DFT results

We ran r2SCAN+rVV10 on Ag3VSe2S2 (Cmm2) and found that its ⟨q$_{Bader}$⟩(Ag) is 0.37 e, its ⟨q$_{Bader}$⟩(V) is 1.47 e, its ⟨q$_{Bader}$⟩(Se) is -0.57 e and its ⟨q$_{Bader}$⟩(S) is -0.71 e.
When C9H11Cu2N15 (P-1) is calculated with r2SCAN+rVV10, the number of 3d electrons per copper atom in filled states is 9.3, the VBM-referenced center of mass of the occupied Cu 3d partial DOS is -2.31 eV, the number of 2p electrons per carbon atom in filled states is 2.7, the VBM-referenced center of mass of the occupied C 2p partial DOS is -5.35 eV, the number of 2p electrons per nitrogen atom in filled states is 3.4 and the VBM-referenced center of mass of the occupied N 2p partial DOS is -5.13 eV.